Calculations on the (10-12) surface of Co (P63/mmc) (unreconstructed, terrace ending in a close pair of planes, vicinal to (10-11), lowest-energy edge termination in PBEsol, whose least coordinated atom is Co with 7 neighbours) with r2SCAN+rVV10 on rescaled PBEsol geometries (remark: not checked against measurements) yield a surface energy γ of 2.95 J/m^2. When Co (Fm-3m) is measured, the mean surface energy is 1.95 J/m² (solid at melting point).
With PBEsol on r2SCAN+rVV10 geometries, we obtain for an antipolar Pbca ZrO₂ (100) slab in vacuum (2 cation layers) (bare slab, Miller indices for a 10.1 × 5.3 × 5.1 Å cell) (remark: not checked against measurements; it may have no barrier to the lower form; only metastable) a surface energy γ (mean of both faces) of 1.57 J/m^2, an energy above the bulk monoclinic (P21/c) polymorph of 1351.5 meV per cation and an abs. face-to-face vacuum-level offset of 0.00 eV.
Calculations on a freestanding nanosheet of polar Pmn2_1-phase HfO₂ with (010) faces and 6 cation layers (indexed with a = 3.4 Å, b = 5.1 Å, c = 3.8 Å, coverage of 2 H₂O per 26 Å² on each surface) with one-shot HSE06 on r2SCAN+rVV10 orbitals and geometries (remark: the same calculation in r2SCAN+rVV10 missed its lab check) yield a surface energy γ (mean of both faces, relative to the crystal and free H2O at 0 K) of 0.14 J/m^2 and a ΔE_ads per H₂O vs. the bare slab (exothermic if negative) of -0.589 eV.
With HSE06 on r2SCAN+rVV10 geometries, we obtain for a free-standing (100) slab of nonpolar orthorhombic (Pbcn) Hf₀.₅Zr₀.₅O₂ with 5 cation layers (bare slab with cations ordered in alternating Hf and Zr planes, Miller indices for a 4.9 × 5.7 × 5.2 Å cell) (remark: not checked against measurements; it may have no barrier to the lower form; only metastable) a surface energy γ (mean of both faces) of 1.88 J/m^2, an energy above the bulk monoclinic (P21/c) polymorph of 780.4 meV per cation and an abs. face-to-face vacuum-level offset of 0.00 eV.
Calculations on NiSi₂(597) (structure: fluorite (C1), reconstruction: none, vicinal to: (111), terrace termination: full Si-Ni-Si layer, edge termination: second lowest in PBEsol energy at mid-range μ, least coordinated atom: Si (CN 5), Si surplus over bulk and terraces: 1 per period) with r2SCAN+rVV10 on rescaled PBEsol geometries (remark: not checked against measurements) yield a surface energy γ (chemical potentials midway between the pure elements' limits) of 1.54 J/m^2.
Calculations on a free-standing (100) film of body-centred-tetragonal ZnO, space group P42/mnm, 6 cation layers thick (4 H₂O adsorbed per side per 36 Å², (2×1) surface unit cell, indices of the 5.5 × 5.5 × 3.3 Å bulk cell) with one-shot HSE06 on r2SCAN+rVV10 orbitals and geometries (remark: the same calculation in r2SCAN+rVV10 missed its lab check) yield a surface energy γ (mean of both faces, relative to the crystal and free H2O at 0 K) of -0.78 J/m^2 and a ΔE_ads per H₂O vs. the bare slab (exothermic if negative) of -0.807 eV.
Calculations on an unsupported slab model of β-Ga₂O₃(010) built from 12 cation layers of the C2/m crystal (bare slab, Miller indices for a 12.2 × 3.0 × 5.8 Å cell) with r2SCAN on r2SCAN+rVV10 geometries (remark: not checked against measurements) yield a surface energy γ (mean of both faces) of 1.53 J/m^2, an excess energy over the bulk β (C2/m) phase of 274.5 meV per cation and an abs. face-to-face vacuum-level offset of 0.00 eV.
With r2SCAN+rVV10 on rescaled PBEsol geometries, we obtain for the (223) surface of TiN (Fm-3m) (unreconstructed, vicinal to Ti-ended (111), second lowest-energy edge termination in PBEsol at midway chemical potentials, whose least coordinated atom is Ti with 3 neighbours, with 0.33 more N atoms per period than the crystal and its terraces would have) (remark: not checked against measurements; run without spin, though a magnetic state lies lower) a surface energy γ (chemical potentials midway between the pure elements' limits) of 4.05 J/m^2.